Simulation summary

GaI2 (C2), (100)-oriented surface, 12.4 Å film; hybrid DFT (HSE06); surface energy γ 0.03 J m⁻²
Ta3Nb2C5 (Immm); DFT (r2SCAN); DOS near EF (about ±0.2 eV) 0.319 states/eV per atom